Calculated properties

hybrid DFT (HSE06) predicts that Ti at the Zr position (Ti_Zr) in monoclinic ZrO₂ in P2₁/c (charge -2, spin 1, about C1 symmetry, nucleus: Zr with 7 O at 1.98 to 2.32 Å, 3.93 Å from the atom with the most spin) (remark: hardly checked against measurements for such a metal; the isotropic part is numerically unsure by about 3 MHz; the isotropic part lacks core polarization) has an A(⁹¹Zr) principal value (smallest in magnitude) of 0.82 MHz, an intermediate-magnitude principal value of the ⁹¹Zr hyperfine tensor of 1.09 MHz and a zirconium-91 principal hyperfine coupling (largest in magnitude) of 2.06 MHz.

hybrid DFT (HSE06) predicts that Mg on Hf's site in HfZrO4 in Pc (polar orthorhombic phase, Hf and Zr in alternate (001) planes, charge -1, spin 1/2, about C1 symmetry, nucleus: Zr with 7 O at 2.01 to 2.28 Å, 2.28 Å from the atom with the most spin) (remark: the isotropic part is numerically unsure by about 3 MHz; the isotropic part lacks core polarization) has an A(⁹¹Zr) principal value (smallest in magnitude) of 8.52 MHz, an intermediate-magnitude principal value of the ⁹¹Zr hyperfine tensor of 8.70 MHz and a zirconium-91 principal hyperfine coupling (largest in magnitude) of 9.27 MHz.

hybrid DFT (HSE06) predicts that an O monovacancy (V_O) in ZrSiO₄ in I4₁/amd (charge -1, spin 1/2, about Cs symmetry, nucleus: Zr with 7 O at 2.21 to 2.37 Å, with the most spin) (remark: hardly checked against measurements for such a metal; much of the isotropic part may be the PAW potential's error; the isotropic part is numerically unsure by about 3 MHz; the orbital term is left out, and may be large; the isotropic part lacks core polarization) has an A(⁹¹Zr) principal value (smallest in magnitude) of 113 MHz, an intermediate-magnitude principal value of the ⁹¹Zr hyperfine tensor of 114 MHz and a zirconium-91 principal hyperfine coupling (largest in magnitude) of 184 MHz.